First-principles data

[rev-vdW-DF2] SiCl adsorbate on the CoSi(100) slab with mixed Co–Si termination and a pre-existing O adlayer of 10.2 atoms/nm², A = 1.17 nm² (remark: the surface itself rearranges; the layer rearranges into a lower form than its reference; an adsorbed state may be short-lived; the layer has a lower arrangement that the search missed; may include a further rebuilding of the surface): d_min(Si–Co), adsorbate Si to surface Co = 2.25 angstrom, shortest bond from adsorbate Si to surface Si = 2.33 angstrom, length of the Si–Cl bond in the adsorbed state = 2.05 angstrom